one Re atom adsorbed on Si(111) with each topmost Si atom capped by a single Cl; r²SCAN+rVV10; d(ad–Si), shortest, most stable site 2.40 Å; height above the topmost atom of the clean surface at the most stable adsorption site -1.43 Å; Bader charge in the ground-state adsorption site -0.07 e; magnitude of the adatom's Hirshfeld magnetic moment (spin only) at the lowest-energy site 0.20 Bohr magnetons